Computed values

r2SCAN+D3(BJ) gives MnIrO4 (Pmc21, no. 26) (remark: doubtful) a density of states within about 0.4 eV of the Fermi energy of 0.367 states/eV per atom and a largest local spin magnetic moment μ_spin of 3.057 μ_B.

DFT (PBEsol) predicts that La8Pd2Ag (C2/m, no. 12) has a density of states within about 0.4 eV of the Fermi energy of 1.061 states/eV per atom.

DFT (r2SCAN) predicts that Fe2PdPtTe8 (C2/m, no. 12) has a density of states within about 0.4 eV of the Fermi energy of 0.457 states/eV per atom, a spin polarisation near the Fermi level of -24.77 % and a largest local spin magnetic moment μ_spin of 1.404 μ_B.

DFT (r2SCAN) gives Sr2AgO2Br (R-3m) a calculated band gap of 3.23 eV.

SevenNet-l3i5 (machine-learned potential) gives Sn7Ge7Si2 (P3m1, no. 156) a formation enthalpy of 0.06 eV per atom.

DFT (r2SCAN) gives Mg4Zn3CdSe8 (C2, no. 5) a V/N of 25.2 Å^3/atom.

mBJ predicts that C7H7ClO4 (P-1, no. 2) (at 1 gigapascals) (remark: doubtful) has a CBM effective mass of 7.47 m₀.

hybrid DFT (HSE06) gives MnFe2MgN (P4/mmm, no. 123) ((001)-plane biaxial strain: +1%) a magnetic moment of 1.64 μB per atom.

DFT (r2SCAN) gives Ti2SnP (P63/mmc, no. 194) a V/N of 18.0 Å^3/atom.

PET-OMat-S (machine-learned potential) gives Zr2PtNi (P21/m, no. 11) a V/N of 18.1 Å^3/atom.

PET-OMat-S (machine-learned potential) gives HgZn5 (P-62m, no. 189) a second-order elastic constant C11 of 52.49 GPa, a second-order elastic constant C12 of 53.48 GPa, a second-order elastic constant C13 of 49.31 GPa, a second-order elastic constant C33 of 113.0 GPa and a second-order elastic constant C44 of 0.72 GPa.

DFT (PBEsol) predicts that Ca2CoNi3 (C2/m, no. 12) has a density of states within about 0.4 eV of the Fermi energy of 1.047 states/eV per atom, a polycrystalline shear modulus in the Voigt-Reuss-Hill approximation of 48.72 GPa, a Young's modulus E in the Hill approximation of 125.9 GPa, a highest zone-center phonon frequency of the computed cell of 265.5 cm⁻¹, a largest local spin magnetic moment μ_spin of 0.956 μ_B and a νH of 0.292.

PET-MAD-S 1.6 (machine-learned potential) predicts that Rb2MgHgF6 (Fm-3m) has a V/N of 15.7 Å^3/atom.

TM predicts that B4N2PBi (Cm, no. 8) has a density of states within about 0.2 eV of the Fermi energy of 0.257 states/eV per atom.

rSCAN gives YScO4 (Cm, no. 8) (remark: doubtful: it includes the strain energy of another functional's geometry) a formation enthalpy of -3.22 eV per atom.

HISS gives C10H10Br2N2 (P-1, no. 2) (at 1 gigapascals) a CBM effective mass of 1.66 m₀.

WC predicts that CrFe3 (Pm-3m, no. 221) (remark: doubtful) has a density of states within about 0.2 eV of the Fermi energy of 0.979 states/eV per atom, a Fermi velocity averaged over the Fermi surface of 3.378 10⁵ m/s, a spin polarisation near the Fermi level of -43.56 % and a largest local spin magnetic moment μ_spin of 1.084 μ_B.

DFT (PBEsol) predicts that Ba4NiAgO8 (Cmmm, no. 65) has a magnetic moment of 0.05 μB per atom.

DFT (PBEsol) gives Fe3Cu5 (P2/m, no. 10) (at 8 gigapascals) (remark: doubtful) a density of states within about 0.4 eV of the Fermi energy of 0.861 states/eV per atom and a largest local spin magnetic moment μ_spin of 2.527 μ_B.

PBEsol+D3(BJ) predicts that BAl3P3As (P3m1) has a calculated band gap of 0.41 eV.

DFT (r2SCAN) gives ZnGe3C2 (P3m1, no. 156) a V/N of 15.5 Å^3/atom.

DFT (r2SCAN) predicts that Nb5Fe4Au (P4/mmm, no. 123) (remark: doubtful) has a V/N of 15.2 Å^3/atom.

hybrid DFT (HSE06) gives bromellite (beryllia) (uniaxial strain ε = -3.6% along [1-100]) a lattice parameter a of 2.623 angstrom, a lattice parameter c of 4.381 angstrom, a mass per unit volume of 3.110 g/cm3, an average nearest-neighbor distance of 1.612 angstrom, a shortest Be–neighbor distance in the first coordination shell of 1.612 angstrom and a distance from beryllium to the furthest atom in its first coordination sphere of 1.648 angstrom. In the lab, unstrained BeO (P63mc) shows a density of 3000 kg/m³ (300 K). In the lab, unstrained BeO (bromellite (zincite type), P63mc) shows a = 2.698, c = 4.377 Å (299 K, X-ray diffraction).

DFT (r2SCAN) predicts that WMoRuCo5 (Amm2, no. 38) has a density of states within about 0.4 eV of the Fermi energy of 0.842 states/eV per atom.

PET-OMat-S (machine-learned potential) predicts that a 2D sheet of Sn2SSe has a frequency of the lowest Γ-point optical mode (negative values denote imaginary frequencies) of 51.64 cm⁻¹.

r2SCAN+D3(BJ) gives PtPdSe3S (P1) a V/N of 21.6 Å^3/atom.

PET-MAD-S 1.6 (machine-learned potential) predicts that CaIn2Bi (P4/mmm, no. 123) has a bulk modulus K of 38 GPa.

PET-OMat-S (machine-learned potential) gives Ti4CoCu3 (Pmm2, no. 25) a V/N of 14.1 Å^3/atom.

r2SCAN+D3(BJ) predicts that C4H9NO4Se (Pc, no. 7) (at 1 gigapascals) has a V/N of 9.2 Å^3/atom.

DFT (r2SCAN) predicts that La4PdO7 (C2/m, no. 12) (-4.5% strain along the [100] axis, no transverse cell relaxation) has a calculated band gap of 0.73 eV.

PET-OMat-S (machine-learned potential) predicts that Co2Ga2Ge (P-3m1, no. 164) ((0001) in-plane biaxial strain of +2%, no out-of-plane cell relaxation) has an energy relative to the unstrained structure of 10.96 meV per atom and a mean in-plane stress σ∥ (positive = tensile) of 6.051 GPa.

SevenNet-0 (machine-learned potential) predicts that Be4CdTe5 (P3m1) has a V/N of 25.0 Å^3/atom.